Q: What does r2SCAN meta-GGA give for the Be_Ti defect in anatase titanium dioxide (remark: the spin is unsure; this charge state isn't settled)?
A: The local moment on the Be atom (charge +4, in its PAW sphere) is -0.01 μB and the local moment on the Be atom (charge +1, in its PAW sphere) is -0.01 μB.